Computed values

compound & space group & system & lab value & functional & result \\
\hline
Na(H2S)(SeH) & C2/m & - & - & r2SCAN+rVV10 & m$_{h}$* along the heaviest direction 45.04 mₑ; splitting between the top two valence bands at the VBM 0.31 eV; minimum same-k energy spacing from the lowest conduction band to the next near the conduction band minimum 0.85 eV; smallest separation ΔE$_{min}$ to the next band for near-edge hole states 0.01 eV; magnitude of the exchange splitting of the conduction band edge 0.00 eV; depth of the highest opposite-spin valence state below the valence band maximum 0.00 eV \\
Zn3WN4 & I-42m & - & - & DFT-r2SCAN & net magnetization 0.00 μB/atom \\
NbP$_{2}$ (niobium diphosphide) & No. 12 & - & - & a learned potential, Reuss's bound at 300 K, on a structure that the potential relaxed and DFT didn't & Reuss-averaged bulk modulus B$_{R}$ at 300 K (ML potential) 160 GPa \\
BeZnTe$_{2}$ & No. 115 & - & - & r2SCAN+rVV10 & volume per atom 25.2 A^3/atom \\
Cu$_{2}$SrGeSe$_{4}$ & No. 40 & - & - & r2SCAN, averaged at 300 K & ⟨m$_{h}$*⟩ 1.046 mₑ \\
TiCa$_{2}$O$_{4}$ & No. 62 & - & - & DFT-r2SCAN & formation enthalpy -3.39 eV atom⁻¹ \\
altaite (lead(II) telluride) & - & - & refractive index = 5.5 (at 10600 nm, 298 K) & r2SCAN, of the electrons alone, at long wavelengths & refraction index 4.774; birefringence 0.000 \\
Y$_{3}$C$_{3}$SCl & No. 12 & - & - & r2SCAN+rVV10 & formation enthalpy -1.36 eV atom⁻¹ \\
BaTeO$_{3}$ (barium tellurite) & No. 11 & - & - & r2SCAN, averaged at 300 K & ⟨m$_{h}$*⟩ 1.67 mₑ \\
ScOCl (scandium oxychloride) & No. 166 & - & - & DFT-r2SCAN & density 3.16 g/cc \\
NiCoP & No. 216 & - & - & DFT-r2SCAN & maximum local magnetic moment 0.75 Bohr magnetons; spontaneous magnetization 0.00 T; magnitude of the spin polarization at the Fermi level 0.0 %; energetic preference for ferromagnetism over the lowest-lying alternative ordering -19 meV per magnetic atom \\
Au$_{2}$NaK$_{3}$As$_{2}$ & No. 12 & - & - & r2SCAN+rVV10 & net magnetization 0.00 μB/atom \\
Sr$_{2}$SbTe$_{2}$F$_{3}$ & No. 129 & - & - & rev-vdW-DF2 & formation enthalpy -2.52 eV atom⁻¹ \\
Nb$_{2}$TeI$_{3}$ & No. 12 & - & - & r2SCAN+rVV10 & formation enthalpy -0.59 eV atom⁻¹ \\
TlNaSb$_{2}$S$_{4}$ & No. 5 & - & - & r2SCAN+rVV10 & electron effective mass m* 0.65 mₑ \\
Na4TiSe4 & Pnma & gap: HSE06, wavelength: 589, thickness: 500 & - & r2SCAN with spin-orbit coupling, by independent particles and with the shift to HSE06's gap, at 589 nm & refractive index at 589 nm including spin-orbit coupling (for photon energies below the direct gap) 2.35; birefringence at 589 nm (if below the direct band gap, with SOC) 0.055 \\